SiO2/Si(001) (model 3), Si atom (bonded to 1 H at 1.69 Å and 4 Si at 2.34 to 2.49 Å; bonded to the added H; 7.8 Å into the Si from the interface) at interstitial H (charge -1; 8.9 Å into the Si from the interface) in a stack / DFT-HSE06 (remark: one small model of the interface) / IAO-derived net atomic charge q(Si) in the ground state 0.08 e